1. C_O-F complex near the a-HfO2/a-InGaZnO4 interface, 6.1 Å into the amorphous InGaZnO4 from interface 1: HSE (remark: one site in one model; includes a wider rearrangement of the stack; an unsure charge correction; not checked against measurements) binding energy (positive if bound) relative to interstitial F 5.0 Å into the amorphous InGaZnO4 (Fermi level at the VBM of amorphous InGaZnO4) 0.98 eV, binding energy (positive if bound) relative to interstitial F 5.0 Å into the amorphous InGaZnO4 (Fermi level at mid-gap of amorphous InGaZnO4) 0.98 eV, binding energy (positive if bound) relative to interstitial F 5.0 Å into the amorphous InGaZnO4 (Fermi level at the CBM of amorphous InGaZnO4) 0.98 eV